Calculated properties

crystal; space group; method; computed max. energy gap near E_F [eV]; computed HOMO-LUMO energy gap ΔE_HL [eV]
Y2Tl2SSe3; P3m1, no. 156; DD-r2SCANH; 2.123; 2.123